Calculated properties

Compound	Functional	Barrier to splitting gaseous H2O in r2SCAN [eV]	Barrier to splitting adsorbed H2O in r2SCAN [eV]	Transition-state energy for splitting H2O in r2SCAN [eV]	Adsorption energy of whole H2O in r2SCAN [eV]	Energy of H2O's fragments side by side in r2SCAN [eV]
rock-salt titanium(III) nitride(100) surface	r2SCAN	0.00	0.39	-0.17	-0.56	-0.44